Calculations on the band of the O-H stretch of OH bonded to Si (one mode per cell) at the reacting site before the step In-O-H* + HfCl4 → In-O-HfCl3* + HCl (earlier: InMe3 binds at O-H and loses Me as CH4, then H2O replaces the grafted group's Me with OH, releasing CH4 (twice)) on hydroxylated (101) face of α-cristobalite SiO$_2$ with 4.9 OH nm⁻² present as single silanols (1.6 nm² supercell) with r²SCAN+rVV10 (remark: not checked against measurements) yield an integrated IR absorption intensity per cell, polarised along the surface normal of 4.3 km/mol. With r²SCAN+rVV10, we obtain for perovskite (BaTiO$_3$)_8 containing 1 Ba-site Sr and 1 Ti-site Hf (single SQS, zero stress, space group R3m) (remark: not checked against measurements) an average Hf bond length of 2.072 Å, a length of the shortest bond to any hafnium atom of 2.056 Å, an effective number of neighbours coordinating hafnium of 6, a maximum displacement of hafnium atoms from their ideal sites of 0.06 Å and a maximum displacement of oxygen atoms from their ideal sites of 0.08 Å. With rev-vdW-DF2//r²SCAN+rVV10, we obtain for the removal of one surface atom as TiF4(g) on fluorinated anatase-phase TiO$_2$(001) with 4.7 nm⁻² of terminal F, after replacing 4.7 nm⁻² O by 2 F each (surface unit cell of 1.28 nm²) (remark: not checked against measurements; a rebuilt layer, which a real surface needn't reach; an upper bound) an E$_{rem}$, lowest value among the sites found, any ligands sourced from the surface of 3.05 eV. With HSE06 on r²SCAN geometries, we obtain for a Ga atom (bonded to 4 O at 1.80 to 1.91 Å) (the 2nd highest in coupling of 3 such) in non-crystalline In-Ga oxide of metal composition In:Ga = 1:2 (pristine, quenched model 7) (remark: such values missed their lab check; a learned potential made the glass) a ⁷¹Ga QCC (C_Q) of 16.0 MHz.